Within ωB97X-D3(BJ), the transition state for the gas-phase protolysis reaction ReF6 + HCOOH → Re(HCOO)F5 + HF (on the doublet potential energy surface) is found to have a breaking Re–F bond length of 2.57 angstrom, a Re–F Mayer BO (bond being broken) of 0.21, a breaking H–O bond length of 1.56 angstrom, a H–O Mayer BO (bond being broken) of 0.14, a r(Re–O) for the bond being formed of 1.95 angstrom and a Mayer bond order of the forming Re-O bond of 0.93.
Within ωB97X-D3(BJ), the ReF6 + AlH(CH3)2 → ReHF5 + Al(CH3)2F TS (ligand exchange, gas phase) (doublet path, step 1 of 2) is found to have a scissile Re–F bond distance of 1.92 angstrom, a Mayer bond order (MBO) of the Re–F bond cleaved during the reaction of 0.71, a scissile Al–H bond distance of 1.62 angstrom, a Mayer bond order (MBO) of the Al–H bond cleaved during the reaction of 0.79, a Re-H bond distance (bond that forms during the reaction) of 2.71 angstrom and a Re-H Mayer bond order (bond formed by the reaction) of 0.16.